Simulation summary

| Formula | Case | Method | Remark | QCC C_Q for In-115 [MHz] | Asymmetry η_Q of the quadrupole coupling tensor |
|---|---|---|---|---|---|
| amorphous InGaZnO4 of low density (4.75 g/cm³) | In atom (with a share of the trapped electrons; neighbours O at 2.20 and 2.35 Å; nearest metal Zn at 3.32 Å; 3.19 Å from the defect) at interstitial H (charge -1; as a hydroxyl; nearest metals Ga at 2.5 Å, Zn at 2.5 Å, Ga at 2.9 Å, Zn at 2.9 Å and Zn at 3.2 Å) | LAK on r²SCAN geometries | such values missed their lab check, which had only other elements; a learned potential made the glass; metals trap two of the electrons, and in HSE06 such forms are almost never as stable as charge +1; includes a lasting rearrangement of the glass | -317 | 0.83 |